First-principles data

Compound & System & Theory & Remark & Result \\
\hline
clean a-Al2O3 surface & etch step *AlCl + HCl(g) → *AlCl-Cl + H (on 1 Cl) (HCl splitting its H-Cl bond; once the site has reacted with 1 HCl), before the step the site Al has bonds of 1.71, 1.79 and 1.82 (to O) and 2.11 Å (to Cl), 1.11 nm² slab cell & r²SCAN+rVV10 & not checked against measurements; one patch of a glass that a learned potential made & E_ads = E(surface + reactant) − E(surface) − E(reactant) -0.57 eV \\
dissociation of adsorbed Hf(NH3)I4 into adsorbed Hf(NH3)I3 and I on the Hf/N-terminated HfN(100) surface & - & harmonic transition-state theory on rev-vdW-DF2 & this method missed its lab check on barriers & log10(k_1/s⁻¹), forward step, T = 200 °C 7.4; log10(k_1/s⁻¹), forward step, T = 300 °C 8.3; log10(k_1/s⁻¹), forward step, T = 400 °C 8.9; base-10 logarithm of the per-site reverse rate constant in s⁻¹ at 300 °C and unit coverages 11.3 \\
reaction Ru(CH2CHCHCH2)(PhEt)* → Ru(CH2CHCHCH2)* + PhEt* on Ru(10-15) precovered with 5.9 NH per nm² & 1.69 nm² cell, PhEt: ethylbenzene & optB88-vdW//rev-vdW-DF2 & the same calculation in rev-vdW-DF2 missed its lab check on clean surfaces' barriers; the layer rearranges into a higher form than its reference, and a lower one may exist; the barrier may be far too high, as the path may not begin at the reactant's lowest pose; the search may have missed a lower arrangement of the layer & barrier height from the adsorbed reactant to the transition state 0.79 eV \\
CH3CH* → CH3* + CH* on Al-terminated Ni2Al3(10-11) & - & RPBE//rev-vdW-DF2 & - & barrier height from the adsorbed reactant to the transition state 1.69 eV \\